First-principles data

* MoRu2Cu [P4/mmm]: PBEsol formation energy per atom 0.2 eV per atom